{"formula": "polar orthorhombic (Pca21) ZrO2", "case": "(111) film at +1% biaxial strain, uniform polarization reversal through the tetragonal structure", "xc": "r2SCAN+rVV10", "remark": "this method missed its lab check; real films switch at far lower fields", "forward intrinsic coercive field (maximum-slope estimate from the switching path) [MV/cm]": 10.3, "intrinsic coercive field for backward switching, from the steepest slope of the energy path [MV/cm]": 10.4}
{"formula": "12.5% Ge-substituted polar orthorhombic ZrO₂ (Pca21) with layer-by-layer dopant filling of adjacent cation planes normal to a", "case": "stress-free Zr₂₈Ge₄O₆₄ supercell, uniform ferroelectric switching through the tetragonal phase", "xc": "r2SCAN+rVV10", "remark": "this method missed its lab check; real films switch at far lower fields", "forward intrinsic coercive field (maximum-slope estimate from the switching path) [MV/cm]": 24.4, "intrinsic coercive field for backward switching, from the steepest slope of the energy path [MV/cm]": 17.3}
{"formula": "Ti/C co-substituted wurtzite Al₀.₆₇Sc₀.₃₃N (2.08% of cation sites Ti, 2.08% of anion sites C)", "case": "zero stress, single Al₃₁Sc₁₆TiCN₄₇ SQS, homogeneous polarization switching via the nonpolar h-BN-like phase", "xc": "DFT-LDA", "remark": "the same calculation in r2SCAN+rVV10 missed its lab check; real films switch at far lower fields", "forward intrinsic coercive field (maximum-slope estimate from the switching path) [MV/cm]": 7.6, "intrinsic coercive field for backward switching, from the steepest slope of the energy path [MV/cm]": 7.3}